DFT results

## Br₂ClI₆Sc₃ (#8)
rVV10 results
E_form: -1.58 eV atom⁻¹